First-principles data

When rhombohedral PdInO2 (palladium indium oxide) (space group R-3m, rhombohedral) is calculated with DFT (PBEsol) (remark: without LO-TO splitting), the ω_max(Γ) is 648 1/cm.